When an O atom (neighbours In at 2.16 Å (which has 6 O), In at 2.18 Å (6 O), In at 2.19 Å (6 O); 3.76 Å from the defect) at an O vacancy (charge 0; the missing O was bonded to 2 Ga and 1 Zn; nearest metals Zn at 1.4 Å, Ga at 1.6 Å, Ga at 2.6 Å, Ga at 3.2 Å and Zn at 3.5 Å) in a-InGaZnO4 model prepared by cooling at 3 K/ps is calculated with r²SCAN (remark: not checked against measurements; a learned potential made the glass; with the core hole its sign may differ), the O 1s BE shift (initial state only) vs. mean O BE of the defect-free film is -0.30 eV and the initial-state ΔBE(O 1s) vs. the same atom without the defect is -0.46 eV.

When the gas-phase reaction of Pt(PF3)3 with H2 giving the oxidative-addition product PtH2(PF3)3 is calculated with ωB97M-V//ωB97X-D3(BJ), the Eckart tunnelling correction κ for the highest-energy TS at 100 °C is 1.4, the Eckart tunnelling correction κ for the highest-energy TS at 200 °C is 1.3, the Eckart tunnelling correction κ for the highest-energy TS at 300 °C is 1.2 and the Eckart tunnelling correction κ for the highest-energy TS at 400 °C is 1.1.

We ran LAK on r²SCAN geometries on an In atom (neighbours O at 2.04, 2.07, 2.07, 2.19 and 2.39 Å; nearest metal Ga at 2.89 Å; 4.41 Å from the defect) at an O vacancy holding two H (charge +1; as two H on metals; the missing O was bonded to 2 In, 1 Ga and 1 Zn; nearest metals In at 2.1 Å, In at 2.1 Å, Ga at 2.3 Å, Zn at 2.8 Å and Ga at 3.3 Å) in amorphous InGaZnO_x (In/Ga/Zn molar ratio 3/1/2) (remark: a learned potential made the glass; this form is never the stable one in HSE06) and found that its local s spin magnetization inside the PAW sphere is 0.002 electrons, its p-projected spin density integrated over the atomic PAW sphere is 0.004 electrons and its d component of the site-projected spin magnetisation (PAW sphere) is 0.001 electrons.

When gaseous SnMe2(NMe2)⁺ (singlet, cation of: (dimethylamido)dimethyltin) is calculated with ωB97X-D3(BJ), the centre-to-ligand Sn–C distance is 2.098 Å, the d(Sn–N) is 1.937 Å, the carbon–tin–carbon angle is 131 deg and the C–Sn–N angle is 115 deg.

When CH2NC adsorbed at the Ru/Si-terminated (110) face of CsCl-type RuSi is calculated with optB88-vdW//rev-vdW-DF2 (remark: the same calculation in rev-vdW-DF2 missed its lab check), the ΔEf (vs. CH4(g), NH3(g), H2(g)) is 3.54 eV.

When HP-LaPtSn (at the r2SCAN equilibrium geometry) is calculated with HSE, the Sharvin conductance per unit area through the (0001) plane is 0.224 ×10¹⁵ S/m², the Sharvin conductance per unit area through the (10-10) plane is 0.103 ×10¹⁵ S/m², the Sharvin conductance per unit area through the (11-20) plane is 0.106 ×10¹⁵ S/m² and the Sharvin conductance per unit area through the (10-11) plane is 0.206 ×10¹⁵ S/m².

When the gas-phase dissociative electron attachment e⁻ + nPrNH2 → nPr + NH2⁻ (parent molecule: propylamine) is calculated with PBE0-D3(BJ)//ωB97X-D3(BJ) (remark: not checked against measurements), the reaction threshold energy from thermochemistry at 0 K is 2.96 eV.

We ran binary-encounter-Bethe (BEB) theory on Hartree-Fock orbitals with an ωB97M-V threshold on gaseous GaH2(AsH3) (name: (arsine)dihydridogallium) (remark: not checked against measurements) and found that its ⟨σ_ion v⟩ for Maxwellian electrons at kT_e = 2 eV is 9.4e-16 m³/s, its ⟨σ_ion v⟩ for Maxwellian electrons at kT_e = 3 eV is 4.6e-15 m³/s, its ⟨σ_ion v⟩ for Maxwellian electrons at kT_e = 5 eV is 2.1e-14 m³/s and its ⟨σ_ion v⟩ for Maxwellian electrons at kT_e = 10 eV is 8.3e-14 m³/s.

When gaseous Ti(C5Me5)(OMe) (name: methoxo(pentamethylcyclopentadienyl)titanium) is calculated with ωB97M-V//ωB97X-D3(BJ) (remark: a ground state's spin is unsure; more diffuse functions might bind the anion more), the Ti 4s AO contribution to the excess-electron MO (optimized anion) is 47 %, the Ti 3d AO contribution to the excess-electron MO (optimized anion) is 29 %, the fraction of the excess-electron orbital not spanned by the occupied free-atom shells at the anion equilibrium geometry is 16 % and the root-mean-square (RMS) radius of the orbital occupied by the extra electron in the geometry-optimized anion is 3.2 Å.

We ran GGA-PBEsol on gallium impurity at the CSL Σ5 (310)[001] symmetric tilt boundary in fcc silver (one impurity atom per 1.07 nm²) (remark: only its sign in r2SCAN was checked against measurements) and found that its solute-induced change in the work of separation per solute atom in the Rice-Wang model, lowest-energy site on either fracture surface (negative = embrittling) is 0.07 eV.

We ran r²SCAN+rVV10//rev-vdW-DF2 on SiH2F2 adsorbate on Mo3Si(110), Si-terminated (remark: the same calculation in rev-vdW-DF2 missed its lab check on binding energies) and found that its harmonic Gibbs free energy of adsorption at 10 Pa and 200 °C is -0.37 eV, its harmonic Gibbs free energy of adsorption at 10 Pa and 300 °C is -0.10 eV and its harmonic Gibbs free energy of adsorption at 10 Pa and 400 °C is 0.16 eV.

When Al on Ga's site next to interstitial H in wurtzite GaN (P63mc) (charge -1, Cs symmetry, local vibrational mode: the highest of 6) is calculated with r²SCAN, the fraction of the mode's kinetic energy localized on the defect's H atom is 0.97 and the polar angle θ of the displacement relative to c (defect H) is 83 deg.

We ran RPBE//rev-vdW-DF2 on SiHI* dissociation to SiI* + H* on Ni-terminated δ-Ni2Si(100) (cell axes ordered b < a < c) and found that its Ea from the adsorbed reactant is 0.26 eV.

We ran HSE on a defect pair of Ga at a substitutional site and Ga at a substitutional site (Ga_Si–Ga_Si) in diamond cubic Si (Fd-3m) (global-minimum configuration found for each charge state) (remark: the pair may not be bound) and found that its (−1/−2) CTL above the VBM is 0.91 eV, its pressure derivative of the (-1/-2) level position above the valence-band maximum is -5 meV/GPa and its rate of change with pressure of EC − ET for the (-1/-2) level is -12 meV/GPa.

We ran r²SCAN on GaAs (F-43m) with Be replacing 3.7% of the Ga atoms (8.1×10²⁰ cm⁻³) (without spin-orbit coupling, periodic arrangement of neutral dopant atoms, undoped bulk r2SCAN cell dimensions) (remark: not checked against measurements) and found that its εv − εF for the undoped host with a jellium background at matched hole concentration is 0.251 eV.

When Cl atom adsorbed on the clean Ru(10-10) surface (surface concentration 1.09E14 cm-2) is calculated with r²SCAN+rVV10, the adsorption-induced deformation energy of the surface is 0.07 eV, the adsorbate-slab interaction energy, excluding deformation energies is -4.24 eV, the non-local van der Waals contribution to the adsorption energy is -0.17 eV, the adsorption ΔZPE is 0.03 eV and the highest harmonic ν̃ of the adsorbate is 297 cm^-1.

We ran HSE on an O vacancy with added N near the interface of amorphous Al2O3 on amorphous InGaZn4O7 (0.7 Å into the amorphous Al2O3 from interface 1) (remark: one site in one model; includes a wider rearrangement of the stack; a lower structure may be missing; not checked against measurements) and found that its binding energy of N relative to a free N atom (positive if bound), Fermi level at the VBM of amorphous InGaZn4O7 is -0.36 eV, its N binding energy with EF at midgap of a-InGaZn4O7 (free-atom reference, positive = bound) is 1.68 eV and its nitrogen binding energy (positive when bound, relative to the free atom) for EF at the bottom of the conduction band of amorphous InGaZn4O7 is 4.40 eV.

When the reaction O-H* + Ir(acac)3 → O-Ir(acac)2* + Hacac (first ligand exchange) on OH-terminated α-Al2O3(0001) with a bridging-OH coverage of 15.3 per nm² (slab model with a 1.37 nm² lateral cell) is calculated with r²SCAN+rVV10 (remark: a structure isn't fully relaxed; crowded by its periodic images), the zero-point energy correction to the transition-state energy relative to the separated reactants is -0.05 eV.

We ran HSE06-D3(BJ) on r²SCAN+rVV10 geometries on a bilayer of MoSSe (Se-Mo-S from the bottom) on MoSe2 in AbA CaC stacking (sites lettered from the bottom, anions in capitals, strained to a common lattice) (remark: not checked against measurements; sensitive to the layer spacing, which this method didn't relax) and found that its energy difference ΔE with respect to the AbA BcB stacking order is -1.11 meV per unit cell.

We ran PBE0-D3(BJ) on the gas-phase reaction In(CH2SiMe3)Cl2 → InCl2 + CH2SiMe3 (remark: not checked against measurements) and found that its bond dissociation enthalpy at 298 K is 260.9 kJ mol⁻¹ and its reaction entropy at 298 K and 1 bar is 190 J/(mol K).

We ran HSE06-D3(BJ) on r²SCAN+rVV10 geometries on the intermediate structure of antiparallel bilayer SnSe2 halfway between its AbC-AcB and AbC-BaC states (under 1 GPa of vertical compressive stress, atomic planes lettered upward, capitals mark anions) (remark: not checked against measurements; sensitive to the layer spacing, which this method didn't relax) and found that its relative energy (enthalpy) vs. AbC AcB stacking is 43.54 meV per unit cell.

When Mo on an outer site of N in free-standing monolayer MoSi2N4 is calculated with HSE (remark: not checked against measurements), the formation energy when neutral (from bcc Mo and N2 gas) is 7.07 eV.

When Gd-doped tetragonal (P42/nmc) Hf0.5Zr0.5O2 with Gd on 12.5% of cation sites and compensating vacancies on 3.12% of O sites (coherent with the (001) plane of the polar phase at -2% biaxial strain, in its own most stable orientation, one SQS supercell (Hf14Zr14Gd4O62)) is calculated with r²SCAN+rVV10 (remark: the tetragonal cell is distorted, and is tetragonal only on average; nearer to cubic than to tetragonal), the average effective coordination number of O is 3.5 and the mean bond length of oxygen atoms is 2.155 Å.

When the reaction TiI4* + SiCl3* → TiI3* + SiCl3I* on Si-terminated TiSi(210) (axes b < c < a) is calculated with harmonic transition-state theory on RPBE//rev-vdW-DF2 (remark: close to its periodic image, so may depend on the cell's size; a lower path, on which other bonds change too, may exist; a much lower path may exist), the lg(kf/s⁻¹) at 200 °C, site-normalised, unit coverages is -10.0, the lg(kf/s⁻¹) at 300 °C, site-normalised, unit coverages is -6.0, the lg(kf/s⁻¹) at 400 °C, site-normalised, unit coverages is -3.2 and the log10(k_rev/s⁻¹) at 300 °C, per site at unit coverages is 0.3.